crystal; symmetry; method; ρ [g cm⁻³]; energy relative to competing phases [meV per atom]; cohesive energy Ec [eV per atom]; density of states at the Fermi energy [per eV per atom]
TaCoP; Pnma; DFT-r2SCAN; 11.97; -70; 6.16; 0.43